Sc₂OS in R-3m, No. 166 / GGA-PBEsol (remark: doubtful) / c-axis Drude plasma frequency: 1.207 eV / ρ0λ along c: 108.2 10⁻¹⁶ Ω m²
intermetallic CdTi₂Mo in P4/mmm, No. 123, on the lattice of MgTi2Mo / GGA-PBEsol (remark: doubtful) / c-axis Drude plasma frequency: 4.087 eV
intermetallic BaIr in R-3m, No. 166 / r²SCAN (remark: doubtful) / c-axis Drude plasma frequency: 1.558 eV
intermetallic SrSc₃Zn₂ in P4/mmm, No. 123 / GGA-PBEsol (remark: doubtful) / c-axis Drude plasma frequency: 2.129 eV
intermetallic Ba₂CuZnAl₂ in P-6m2, No. 187 / GGA-PBEsol (remark: doubtful) / c-axis Drude plasma frequency: 2.702 eV / ρ0λ along c: 19.88 10⁻¹⁶ Ω m²
Cu₂InN (copper indium nitride) in R-3m, No. 166 / r²SCAN (remark: doubtful) / c-axis Drude plasma frequency: 4.586 eV / ρ0λ along c: 17.29 10⁻¹⁶ Ω m²
BaYSb in P4/nmm, on the lattice of BaCaSb / GGA-PBEsol (remark: doubtful) / c-axis Drude plasma frequency: 2.285 eV